First-principles data

Crystal, Symmetry, Theory, Lowest optical phonon at the zone centre (negative if imaginary) [cm⁻¹], Electron-phonon coupling constant λ, Electrons' mean free path at 300 K [nm]
Pd7 Ti1, "Fm3̄m, cubic", PBEsol, 41.68, 0.288, 6.333